Simulation summary

otherwise clean GaAs(110) surface, reaction PHC(CH3)3* → PH* + H* + CH2C(CH3)2(g) (β-hydride elimination; the group's β H atom goes to a surface As atom that is three or more bonds from its site) at two bonded surface atoms (Ga-PHC(CH3)3 and As-H), 1.35 nm² cell / r2SCAN+rVV10 / H-As bond length of the newly formed bond in the product 1.52 Å